Calculated properties

PET-OMAD-S (machine-learned potential) run on Ga2AsSb (space group P3m1), (11-20) surface, 6.2 Å film finished: surface energy per unit area = 0.49 J/m^2
CHGNet 0.3.0 (machine-learned potential) run on (001) monoclinic Rh3 Te4 surface (space group C2/m), 5.9 Å thick layer finished: surface energy per unit area = 0.54 J/m^2
PBEsol run on KCo2In9 (space group P6/mmm), neutral In vacancy (2-fold site), 24-atom cell finished: DOS near EF (about ±0.4 eV) = 0.569 states/eV per atom
PBEsol run on MnCoAs (space group P4/nmm), (100) surface, 3.6 Å film finished: surface energy per unit area = 1.77 J/m^2